1. product complex (PC) for TiH2Cl2 + H2 → TiH3Cl + HCl (protolysis, gas phase), singlet spin state: PW6B95-D3(BJ)//ωB97X-D3(BJ) (remark: not checked against measurements) H − H(separated reactants) at 298 K 173.5 kJ/mol
2. reactant complex of the gas-phase protolysis Pt(CH3)2(cod) + CH3CH(CH3)OH → Pt(CH3CH(CH3)O)(CH3)(cod) + CH4, singlet; cod: 1,5-cyclooctadiene: ωB97M-V//ωB97X-D3(BJ) (remark: not checked against measurements) H − H(separated reactants) at 298 K -30.6 kJ/mol
3. the reactant complex of the gas-phase protolysis Ni(tmeda)Cl2 + (CH3)2NNH2 → Ni(CH3N(CH3)NH)(tmeda)Cl + HCl, triplet; tmeda: tetramethylethylenediamine: PW6B95-D3(BJ)//ωB97X-D3(BJ) (remark: not checked against measurements) H − H(separated reactants) at 298 K -74.0 kJ/mol
4. Hf(CH3)I3···Ga(CH3)2I product complex formed by gas-phase ligand exchange between HfI4 and Ga(CH3)3, singlet spin state: ωB97M-V//ωB97X-D3(BJ) (remark: not checked against measurements) H − H(separated reactants) at 298 K -52.3 kJ/mol
5. reactant adduct in the vapor-phase ligand-exchange step InF3 + SiCl4 → InClF2 + SiCl3F, singlet spin state: ωB97M-V//ωB97X-D3(BJ) (remark: not checked against measurements) H − H(separated reactants) at 298 K -38.6 kJ/mol
6. reaction intermediate for the protolytic cleavage GeCl(NH2)3 + NH3 → Ge(NH2)4 + HCl (gas phase), multiplicity = 1, with the newly formed Ge-N bond, the pre-existing H-N bond and no other reacting bond: PBE0-D3(BJ)//ωB97X-D3(BJ) (remark: not checked against measurements) H − H(separated reactants) at 298 K 11.3 kJ/mol
7. reactant adduct in the vapor-phase ligand-exchange step SiH2Br2 + AlH3 → SiH3Br + AlH2Br, singlet spin state: r2SCAN-D4//ωB97X-D3(BJ) (remark: not checked against measurements) H − H(separated reactants) at 298 K -36.6 kJ/mol
8. reactant complex of the gas-phase abstraction Ru(CH3)Cp(CO)2 + NH2 → Ru(CH2)Cp(CO)2 + NH3, spin doublet: r2SCAN-D4//ωB97X-D3(BJ) (remark: not checked against measurements) H − H(separated reactants) at 298 K -10.2 kJ/mol
9. reactant complex of the gas-phase abstraction Ir(EtCp)(CO)2 + O → Ir(cyclo[C(CHCH3)CHCHCHCH])(CO)2 + OH, triplet electronic state: PBE0-D3(BJ)//ωB97X-D3(BJ) (remark: not checked against measurements) H − H(separated reactants) at 298 K -54.3 kJ/mol
10. reactant adduct in the vapor-phase ligand-exchange step TaBr5 + SiH(CH3)3 → TaHBr4 + SiBr(CH3)3, singlet spin state: PW6B95-D3(BJ)//ωB97X-D3(BJ) (remark: not checked against measurements) H − H(separated reactants) at 298 K -54.9 kJ/mol
11. the reactant complex of the gas-phase oxidative addition MoCp(CO)(NO) + HBr → MoHCpBr(CO)(NO), singlet: r2SCAN-D4//ωB97X-D3(BJ) (ωB97X-V for some structures) (remark: not checked against measurements) H − H(separated reactants) at 298 K -81.8 kJ/mol
12. reaction intermediate for the protolytic cleavage Ta(NH2)Br4 + NH3 → Ta(NH2)2Br3 + HBr (gas phase), multiplicity = 1, with the newly formed Ta-N bond, the pre-existing H-N bond and no other reacting bond: ωB97M-V//ωB97X-D3(BJ) (remark: not checked against measurements) H − H(separated reactants) at 298 K 16.5 kJ/mol
13. product complex of the gas-phase reaction Hf(N(CH3)2)4 + C6H5OH → Hf(OC6H5)(N(CH3)2)3 + HN(CH3)2, singlet; second reactant: a molecular model of a phenolic hydroxyl; surface modeled: an oxidised carbon mask, or a resist: PW6B95-D3(BJ)//ωB97X-D3(BJ) (remark: not checked against measurements) H − H(separated reactants) at 298 K -151.6 kJ/mol
14. the reactant complex of the gas-phase protolysis Ti(CH3O)2F2 + CH3OH → Ti(CH3O)3F + HF, singlet: PW6B95-D3(BJ)//ωB97X-D3(BJ) (remark: not checked against measurements) H − H(separated reactants) at 298 K -41.1 kJ/mol
15. reactant adduct in the vapor-phase ligand-exchange step W(CH3)3Br2 + Al(CH3)3 → W(CH3)4Br + Al(CH3)2Br, spin doublet: PBE0-D3(BJ)//ωB97X-D3(BJ) (remark: not checked against measurements; strong spin-orbit coupling is left out) H − H(separated reactants) at 298 K -40.4 kJ/mol
16. the reactant complex of the gas-phase ligand exchange NbH3Cp2 + AlCl3 → NbH3CpCl + AlCpCl2, singlet: PW6B95-D3(BJ)//ωB97X-D3(BJ) (remark: not checked against measurements) H − H(separated reactants) at 298 K -139.3 kJ/mol
17. reactant complex of the gas-phase abstraction Ir(EtCp)(CO)2 + H → Ir(cyclo[C(CHCH3)CHCHCHCH])(CO)2 + H2, spin doublet: PBE0-D3(BJ)//ωB97X-D3(BJ) (remark: not checked against measurements) H − H(separated reactants) at 298 K -106.1 kJ/mol
18. an intermediate of the gas-phase ligand exchange PtF6 + SiH2I2 → PtF5I + SiH2FI, triplet, whose only reacting bonds are the old Pt-F and the new Si-F: ωB97M-V//ωB97X-D3(BJ) (remark: not checked against measurements; strong spin-orbit coupling is left out) H − H(separated reactants) at 298 K -351.8 kJ/mol
19. reactant complex of the gas-phase oxidative addition Rh(EtCp) + PH3 → RhH(EtCp)(PH2), triplet electronic state: PBE0-D3(BJ)//ωB97X-D3(BJ) (remark: not checked against measurements) H − H(separated reactants) at 298 K -163.0 kJ/mol
20. product complex of the gas-phase abstraction Ru(EtCp)2 + F → Ru(cyclo[C(CHCH3)CHCHCHCH])(EtCp) + HF, spin doublet: PW6B95-D3(BJ)//ωB97X-D3(BJ) (remark: not checked against measurements) H − H(separated reactants) at 298 K -220.3 kJ/mol
21. the reactant complex of the gas-phase abstraction Al(C2H5)3 + CF3 → Al(CH3CH)(C2H5)2 + CHF3, doublet: PW6B95-D3(BJ)//ωB97X-D3(BJ) (remark: not checked against measurements) H − H(separated reactants) at 298 K -80.4 kJ/mol
22. product complex (PC) for Mo(CH3O)2F4 + CH3OH → Mo(CH3O)3F3 + HF (protolysis, gas phase), singlet spin state: PW6B95-D3(BJ)//ωB97X-D3(BJ) (ωB97X-V for some structures) (remark: not checked against measurements) H − H(separated reactants) at 298 K -41.9 kJ/mol
23. reactant complex (RC) of the protolysis Sn(NH2)Cl(g) + NH3(g) → Sn(NH2)2(g) + HCl(g), singlet spin state: PBE0-D3(BJ)//ωB97X-D3(BJ) (remark: not checked against measurements) H − H(separated reactants) at 298 K -63.4 kJ/mol
24. reactant complex of the gas-phase insertion WH2Cp2 + SiF2 → WH(SiHF2)Cp2, singlet spin state: PW6B95-D3(BJ)//ωB97X-D3(BJ) (remark: not checked against measurements) H − H(separated reactants) at 298 K -59.8 kJ/mol
25. product complex (PC) for ZrF4 + HBr → ZrBrF3 + HF (protolysis, gas phase), singlet spin state: PBE0-D3(BJ)//ωB97X-D3(BJ) (remark: not checked against measurements) H − H(separated reactants) at 298 K -13.2 kJ/mol
26. reactant complex of the gas-phase oxidative addition Rh(acac) + SiHCl3 → RhH(SiCl3)(acac), triplet; acac: acetylacetonate: r2SCAN-D4//ωB97X-D3(BJ) (remark: not checked against measurements; a ground state's spin is unsure) H − H(separated reactants) at 298 K -117.0 kJ/mol
27. the reactant complex of the gas-phase oxidative addition IrCp + NH3 → IrH(NH2)Cp, triplet: PW6B95-D3(BJ)//ωB97X-D3(BJ) (remark: not checked against measurements; strong spin-orbit coupling is left out) H − H(separated reactants) at 298 K -153.8 kJ/mol
28. the reactant complex of the gas-phase oxidative addition RhCl3 + N2H4 → Rh(NH2)2Cl3, singlet: PW6B95-D3(BJ)//ωB97X-D3(BJ) (remark: not checked against measurements; a ground state's spin is unsure) H − H(separated reactants) at 298 K -175.4 kJ/mol
29. WH4Cl···SiH3Cl product complex formed by gas-phase ligand exchange between WH3Cl2 and SiH4, spin doublet: ωB97M-V//ωB97X-D3(BJ) (remark: not checked against measurements; strong spin-orbit coupling is left out) H − H(separated reactants) at 298 K -17.6 kJ/mol
30. the reactant complex of the gas-phase protolysis TaI5 + (CH3)3CNH2 → Ta((CH3)3CNH)I4 + HI, singlet: PW6B95-D3(BJ)//ωB97X-D3(BJ) (remark: not checked against measurements) H − H(separated reactants) at 298 K -112.0 kJ/mol
31. product complex of the gas-phase protolysis Cu(P(CH3)3)Cp + CH3OH → Cu(P(CH3)3)(CH3O) + CpH, singlet spin state: PW6B95-D3(BJ)//ωB97X-D3(BJ) (remark: not checked against measurements) H − H(separated reactants) at 298 K 53.0 kJ/mol
32. the product complex of the gas-phase abstraction Al(CH3)2Cl + NH2 → Al(CH2)(CH3)Cl + NH3, doublet: PW6B95-D3(BJ)//ωB97X-D3(BJ) (remark: not checked against measurements) H − H(separated reactants) at 298 K -140.1 kJ/mol